Simulation summary

Crystal  Symmetry  Case  Theory  Result
SiC  P-6m2, no. 187  -  DFT-PBE  mean density of states in a window of roughly ±0.2 eV centred on EF 0.284 states/eV per atom; average Fermi velocity 10.78 10⁵ m/s
TiVO4  -  ultrathin sheet, strained +0.8% along both in-plane axes  DFT-PBEsol  mean density of states in a window of roughly ±0.2 eV centred on EF 0.571 states/eV per atom; spin polarisation of the electronic states near the Fermi level 99.87 %; largest atomic spin magnetic moment 0.765 μ_B; energy difference ΔE with respect to the unstrained lattice 1.689 meV per atom; mean in-plane stress (σxx + σyy)/2 (negative in compression) 1.422 N/m